Calculated properties

Q: What does r²SCAN give for IrAu2O3 (C2/m, #12)?
A: The average volume per atom is 14 Å³ per atom.

Q: What does r²SCAN give for Ta7B2 (Pmmn)?
A: The average volume per atom is 15 Å³ per atom.

Task: estimate the HSE result for CoKO2 (I-42d, #122).
Answer: calculated smallest valence-to-conduction band separation at the same k-point 2.77 eV

Q: What does r²SCAN give for Mg8GeSi3O16 (Cm, #8)?
A: The ρ is 3.69 g/cc, the E_compound − E_competing phases is 32 meV/atom and the E_coh is 5.67 eV/atom.

Q: What does r2SCAN+rVV10 give for AuNa2As (Cmcm, #63)?
A: The bulk modulus is 36 GPa.

Task: estimate the r2SCAN+U result for CoNbF6 (P-1).
Answer: enthalpy of formation -2.9 eV/atom

Q: What does r2SCAN+rVV10 give for Cd33Br64 (R-3, #148)?
A: The net spin moment is 0.0 μB per atom.

Task: estimate the r2SCAN+rVV10 result for InSiPS2 (P2_12_12, #18).
Answer: average volume per atom 25 Å³ per atom

Task: estimate the PET-MAD, harmonic, on a structure that the potential relaxed and DFT didn't result for Ag3SbO3 (P-31m, #162).
Answer: lowest zone-center optical phonon frequency (MLIP, imaginary shown as negative) 33 cm^-1, MLIP highest zone-center phonon frequency without the non-analytical correction 664 cm^-1, lowest phonon frequency at cell-doubling wavevectors from a machine-learning potential (negative if imaginary) 20 cm^-1, MLIP minimum phonon frequency ω_min (negative if imaginary, otherwise 0) 0 cm^-1, upper limit of the phonon spectrum predicted by an ML potential 666 cm^-1 and average vibrational frequency calculated with a machine-learned force field 275 cm^-1

Q: What does r²SCAN give for Mn2CaGeN4 (P2_1/c, #14)?
A: The enthalpy of formation is -0.5 eV/atom.

Task: estimate the r²SCAN result for CaI2 (Pbcn, #60).
Answer: shear modulus of elasticity 9 GPa and elastic modulus 24 GPa

Q: What does GGA-PBEsol give for CoW2Ti (Fm-3m, #225) (remark: the magnetic order is undecided)?
A: The net spin moment is 0.0 μB per atom.